Calculated properties

Cs₂NbO₃F [I4mm], in the unit cell of Rb₂NbO₃F by PBEsol -> computed band gap 1.68 eV
Sc₂TiS₄ [Cmmm] by r²SCAN -> computed band gap 0.00 eV
PtCd₅ [P6̄2m], in the unit cell of PtAg₅ by MS2 -> computed band gap 0.00 eV
AgHTe [P2₁/m], in the unit cell of NaHTe by r²SCAN50+SOC -> computed band gap 3.61 eV